DFT results

1. Y$_{2}$Ni$_{7}$Zn$_{3}$ [P2/m]: r²SCAN reflectance (450 nm) 56 %, reflectance (550 nm) 62 %, reflectance (633 nm) 62 %, reflectance (650 nm) 62 %
2. Ba$_{3}$AgZn$_{2}$ [P4/mmm]: r²SCAN reflectance (450 nm) 57 %, reflectance (550 nm) 49 %, reflectance (633 nm) 42 %, reflectance (650 nm) 43 %
3. NaTl [Cmcm]: r²SCAN reflectance (450 nm) 62 %, reflectance (550 nm) 68 %, reflectance (633 nm) 72 %, reflectance (650 nm) 74 %
4. Ca3Zn8Ga3 [Immm]: r²SCAN reflectance (450 nm) 70 %, reflectance (550 nm) 70 %, reflectance (633 nm) 69 %, reflectance (650 nm) 69 %
5. WPd$_{2}$Pt$_{3}$ [P2/m]: r²SCAN reflectance (450 nm) 67 %, reflectance (550 nm) 68 %, reflectance (633 nm) 68 %, reflectance (650 nm) 68 %
6. BaY$_{2}$Mg$_{3}$ [P4/mmm]: r²SCAN reflectance (450 nm) 56 %, reflectance (550 nm) 52 %, reflectance (633 nm) 52 %, reflectance (650 nm) 54 %
7. Pt$_{5}$Au$_{3}$ [Pmmm]: r²SCAN reflectance (450 nm) 60 %, reflectance (550 nm) 68 %, reflectance (633 nm) 72 %, reflectance (650 nm) 72 %
8. Ba$_{4}$Pd$_{3}$Cu [Pmm2]: r²SCAN reflectance (450 nm) 40 %, reflectance (550 nm) 43 %, reflectance (633 nm) 41 %, reflectance (650 nm) 41 %
9. Ca2Mg3Ga4 [Cmce]: r²SCAN reflectance (450 nm) 65 %, reflectance (550 nm) 66 %, reflectance (633 nm) 68 %, reflectance (650 nm) 69 %
10. Ti$_{8}$FeCu$_{3}$ [P4/mmm]: r²SCAN reflectance (450 nm) 55 %, reflectance (550 nm) 62 %, reflectance (633 nm) 61 %, reflectance (650 nm) 61 %
11. Ti2Ru5AlB2 [P4/mbm]: r²SCAN reflectance (450 nm) 53 %, reflectance (550 nm) 54 %, reflectance (633 nm) 53 %, reflectance (650 nm) 52 %
12. RuPtZnAl [F$\bar{4}$3m]: r²SCAN reflectance (450 nm) 47 %, reflectance (550 nm) 49 %, reflectance (633 nm) 49 %, reflectance (650 nm) 49 %
13. Zr$_{4}$ON$_{3}$ [Cmmm]: r²SCAN reflectance (450 nm) 72 %, reflectance (550 nm) 81 %, reflectance (633 nm) 83 %, reflectance (650 nm) 83 %
14. Y2Rh5InGe2 [P4/mbm]: r²SCAN reflectance (450 nm) 43 %, reflectance (550 nm) 53 %, reflectance (633 nm) 57 %, reflectance (650 nm) 57 %
15. Sr$_{2}$Ir [C2/m]: r²SCAN reflectance (450 nm) 42 %, reflectance (550 nm) 40 %, reflectance (633 nm) 41 %, reflectance (650 nm) 42 %
16. La2YSi2 [P4/mbm]: r²SCAN reflectance (450 nm) 51 %, reflectance (550 nm) 51 %, reflectance (633 nm) 51 %, reflectance (650 nm) 51 %